Simulation summary

| crystal | symmetry | functional | result |
|---|---|---|---|
| tetragonal CoNi2 | #141 | PET-OMat-S (machine-learned potential) | lowest optical phonon frequency at Γ (imaginary shown as negative) 110.8 cm-1 |
| rocksalt scandium monosulphide | #225 | vdW-DF2 | density of electronic states g(E) within roughly 0.4 eV on either side of the Fermi level 0.672 states/eV per atom |